Formula	Case	Method	Remark	Reaction energy of filling the O vacancy (negative if favourable) (from ½N2, charge 0 when empty and -1 when filled, Fermi level at the conduction band minimum) [eV]	Reaction energy of filling the O vacancy (negative if favourable) (from ½N2, charge +2 when empty and -1 when filled, Fermi level at the conduction band minimum) [eV]
N occupying the oxygen site in underdense a-InGaZnO4 (ρ = 5.24 g cm⁻³)	at the oxygen site bound to gallium at 1.81 and 1.86 Å and to zinc at 2.00 Å before defect formation	HISS	a learned potential made the glass; not checked against measurements, and a related check on crystals missed; one site in one model	0.49	-1.22